{"formula": "ordered Sr0.5Ca0.5O", "sg": "R-3m", "xc": "PET-OMat-S (machine-learned potential)", "remark": "without LO-TO splitting", "top zone-centre optical mode [1/cm]": 429}
{"formula": "Y2ZnSi2", "sg": "Immm", "xc": "GGA-PBEsol", "remark": "without LO-TO splitting", "top zone-centre optical mode [1/cm]": 352}
{"formula": "Sr2PdCu", "sg": "R3m", "case": "under biaxial strain of -3% in the (11-20) plane, other dimensions fixed", "xc": "r2SCAN meta-GGA", "remark": "without LO-TO splitting", "top zone-centre optical mode [1/cm]": 212}
{"formula": "Au2Al", "sg": "C2/m", "xc": "HSE06 hybrid DFT", "remark": "doubtful: it relaxed to a cell whose proportions differ from the given one's by over 8%; without LO-TO splitting", "top zone-centre optical mode [1/cm]": 287}
{"formula": "PbSi3Ge4", "sg": "R3m", "case": "under biaxial strain of -2.25% in the (0001) plane, other dimensions fixed", "xc": "GGA-PBEsol", "remark": "without LO-TO splitting", "top zone-centre optical mode [1/cm]": 397}
{"formula": "HfTa2WO10", "sg": "P4mm", "case": "[110]–[001] shear strain: +1.8%", "xc": "HSE06 hybrid DFT", "remark": "without LO-TO splitting", "top zone-centre optical mode [1/cm]": 1048}
{"formula": "LaRh2GaGe", "sg": "I4mm", "xc": "HSE06 hybrid DFT", "remark": "without LO-TO splitting", "top zone-centre optical mode [1/cm]": 264}
{"formula": "Ag4Cu", "sg": "Immm", "xc": "r2SCAN meta-GGA", "remark": "without LO-TO splitting", "top zone-centre optical mode [1/cm]": 166}
{"formula": "Ra3BaO4", "sg": "Cmmm", "case": "on the lattice of Ra3SrO4", "xc": "r2SCAN+D4", "remark": "without LO-TO splitting", "top zone-centre optical mode [1/cm]": 404}
{"formula": "HfSnS2Se2", "sg": "Cm", "xc": "r2SCAN+D3(BJ)", "remark": "without LO-TO splitting", "top zone-centre optical mode [1/cm]": 309}
{"formula": "AlB5N6", "sg": "P3m1", "case": "at 5 GPa", "xc": "GGA-PBEsol", "remark": "without LO-TO splitting", "top zone-centre optical mode [1/cm]": 1261}
{"formula": "RbTlS", "sg": "P3m1", "xc": "GGA-PBEsol", "remark": "without LO-TO splitting", "top zone-centre optical mode [1/cm]": 209}
{"formula": "In5Al2P4As3", "sg": "R3m", "xc": "PET-OMAD-S (machine-learned potential)", "remark": "without LO-TO splitting", "top zone-centre optical mode [1/cm]": 425}
{"formula": "Pb2CdI6", "sg": "P-31m", "case": "(0001) plane strained biaxially by -2.25%", "xc": "PET-OMAD-S+D3(BJ) (machine-learned potential)", "remark": "without LO-TO splitting", "top zone-centre optical mode [1/cm]": 131}
{"formula": "Sr2Ag2Al", "sg": "Immm", "xc": "PET-OMAD-S (machine-learned potential)", "remark": "without LO-TO splitting", "top zone-centre optical mode [1/cm]": 239}
{"formula": "RhPt3Zn4", "sg": "P4/mmm", "case": "[100]–[001] shear strain: +3%", "xc": "GGA-PBEsol", "remark": "without LO-TO splitting", "top zone-centre optical mode [1/cm]": 241}